## Mg₂SnO₄(100) surface in Pbam, No. 55, 5.2 Å thick
HSE06 hybrid DFT results
conduction band minimum below the vacuum level: 4.24 eV

## zinc-blende AlAs(110) surface, 8.1 Å thick
PBE+D3(BJ) results
conduction band minimum below the vacuum level: 4.23 eV
measured: AlAs (F-43m): electron affinity 3.5 eV (300 K)

## pyrite-type PtSb2 in Pa-3, (001) surface, 6.5 Å film
GGA-PBE results
conduction band minimum below the vacuum level: 4.45 eV

## delta-GaSe in P63mc, sheet, 1 layer
PBE+D4 results
conduction band minimum below the vacuum level: 3.82 eV
measured: GaSe (phase not stated): electron affinity 3.35 eV

## alpha-Sn(111) surface in Fd3̄m, No. 227, H-passivated thin film, t = 11.5 Å
AM05 results
conduction band minimum below the vacuum level: 4.43 eV

## Na₂S, slab model of the (111) surface, approx. thickness 11 Å, Li instead of the outermost Na
PBE+D3(BJ) results
conduction band minimum below the vacuum level: 2.36 eV

## Li₃Al₂GaO₆(101̄0) surface in P31m, No. 157, 9.3 Å thick
GGA-PBE results
conduction band minimum below the vacuum level: 3.87 eV

## zinc-blende GaP(110) surface, 9.6 Å thick
PBE+D3(BJ) results
conduction band minimum below the vacuum level: 4.32 eV
measured: electron affinity 3.45 eV (single crystal, (110) face, cleaved surface, approximate preliminary value, photoemission)